We ran DFT-HSE06 on ordered Mg0.75Cd0.25Se [R-3m] (on the lattice of Mg3ZnSe4) and found that its calculated minimum direct band gap is 2.457 eV.
When CuAu-type CuInS2 (+3% biaxial strain in the (100) plane) is calculated with BEEF-vdW, the E_strained − E_unstrained is 12.95 meV per atom and the mean in-plane normal stress in the tension-positive convention is 3.103 GPa.
We ran DFT-r2SCAN on LaScPd2 [P4/mmm] and found that its volume is 20.9 Å3/atom.
We ran DFT-PBEsol on Na2KAt3 [P-3m1] and found that its electron band mass is 0.21 m_e.
We ran r2SCAN+SOC on Mo4Al3Pt [Cmm2] and found that its density of states N(E) averaged over approximately EF ± 0.2 eV is 0.603 states/eV per atom.
We ran DFT-r2SCAN on CoNi5 [P-62m] and found that its bulk modulus is 225 GPa.
When Y5InN6 [P2/m] is calculated with DFT (LDA) (remark: doubtful: it includes the strain energy of another functional's geometry), the ΔHf is -1.79 eV/atom.
We ran DFT-PBEsol on Ba2Ir2RhAuB4 [C222] and found that its θD from the mean sound velocity is 323.8 K.
We ran mBEEF on ScAlTa2O8 [Cmmm] and found that its directionally averaged hole effective mass (harmonic mean) is 2.066 m_e.
We ran DFT (LDA) on MoC [Cmcm] (on the lattice of MoB) and found that its density of states N(E) averaged over approximately EF ± 0.2 eV is 0.498 states/eV per atom and its mean Fermi velocity ⟨vF⟩ is 5.217 10⁵ m/s.
We ran DFT-HSE06 on ordered Mo0.25W0.75N2 [P-6m2] and found that its elastic constant C33 is 1097 GPa, its elastic constant C44 is 247.8 GPa, its highest phonon frequency at q = 0 for the cell used in the calculation is 1165 cm^-1, its enthalpy of mixing ΔH_mix from the P-6m2 end members MoN2 and WN2 is -1.823 meV per atom, its Poisson's ratio from the Hill-averaged bulk and shear moduli is 0.234 and its polycrystalline longitudinal sound velocity is 8.056 km s⁻¹.
We ran AK13 on Li2TlAsI6 [R-3] and found that its calculated minimum direct band gap is 2.379 eV.
We ran r2SCAN+rVV10+SOC on NiPtCu8 [P4/m] (+1.6% biaxial strain in the (001) plane) and found that its calculated bandgap is 0.00 eV.
We ran PBEsol0 on LaScIn2O6 [R-3] (-1.6% uniaxial strain along [11-20]) and found that its calculated minimum direct band gap is 5.183 eV.
When CsKMg2As2 [P4mm] is calculated with PET-OMat-S+D3(BJ) (machine-learned potential), the elastic constant C44 is 9.04 GPa, the Poisson's ratio from the Hill-averaged bulk and shear moduli is 0.243, the polycrystalline longitudinal sound velocity is 3.506 km s⁻¹, the transverse sound velocity vt of the polycrystalline aggregate is 2.043 km s⁻¹ and the θD from the mean sound velocity is 221.2 K.
When MgB2GeO6 [R-3] (+1.5% biaxial strain in the (11-20) plane) is calculated with DFT (LDA), the E_strained − E_unstrained is 4.093 meV per atom and the mean in-plane normal stress in the tension-positive convention is 4.976 GPa.
When Na2YBiO4 [P2/m] (at 5 GPa) is calculated with r2SCAN+D3(BJ)-ATM, the lowest optical-branch frequency at the BZ center (negative for an imaginary mode) is 69.78 cm^-1, the one-third of the trace of the high-frequency dielectric tensor is 4.230 and the mean long-wavelength refractive index is 2.057.
We ran AFQMC on InAsS4 [I-4] and found that its cohesive energy of the solid is 3.274 eV/atom.
We ran DFT-r2SCAN on K2HgSnSe4 [I-42m] (+3% biaxial strain in the (001) plane) and found that its calculated minimum direct band gap is 2.028 eV.
When Sr2Sc3InO8 [Cm] (+1.5% biaxial strain in the (100) plane) is calculated with DFT-r2SCAN (remark: without LO-TO splitting), the maximum zone-center phonon frequency (no LO-TO splitting) is 640 cm^-1.
When ordered Sc0.5Ga0.5N [Pmn2_1] (on the lattice of ScInN2) is calculated with DFT-r2SCAN, the mean distance to the closest neighbouring atom is 2.083 angstrom and the average of the 4 shortest interatomic distances from the Ga site is 2.088 angstrom.
When Ta2AlC [R-3m] is calculated with DFT-r2SCAN, the volumetric mass density is 11.43 g/cm3, the mean distance to the closest neighbouring atom is 2.352 angstrom, the length of lattice vector a is 3.083 angstrom, the length of lattice vector c is 21.24 angstrom and the average of the 12 shortest interatomic distances from the Al site is 2.998 angstrom. Measurements on Ta2AlC (P63/mmc) find a density of 11.82 g/cm³ (theoretical density from lattice parameters).
We ran DFT-r2SCAN on TaNiTi2 [P4/mmm] and found that its volumetric mass density is 8.986 g/cm3, its mean distance to the closest neighbouring atom is 2.677 angstrom, its length of lattice vector a is 2.927 angstrom, its length of lattice vector c is 7.235 angstrom and its average of the 4 shortest interatomic distances from the Ti site is 2.600 angstrom.
When SnSb2Te4 [R-3m] (-0.5% uniaxial strain along [1-100]) is calculated with DFT-r2SCAN, the calculated bandgap is 0.39 eV.